Calculated properties

Compound	Space group	System	Functional	Remark	Resonance frequency for phonon scattering [THz]
4H-SiC	P63mc	P on C's site, 4H polytype, quasi-cubic (k) C site, charge +1	r²SCAN + T-matrix	not checked against measurements; the defect's scattering is probably a little low; a weak resonance can come from the cell's size	7.4